amorphous In-Ga-Zn oxide (In:Ga:Zn = 2:1:1), O atom (bonded to 1 In, 1 Ga and 1 Zn; 3.99 Å from the defect) at interstitial H (charge +1; as a hydroxyl; nearest metals Zn at 2.6 Å, In at 2.6 Å, In at 2.6 Å, Zn at 3.0 Å and Ga at 3.0 Å) by LAK on r2SCAN geometries (remark: such values missed their lab check; a learned potential made the glass) → quadrupole coupling C_Q of ¹⁷O 3.73 MHz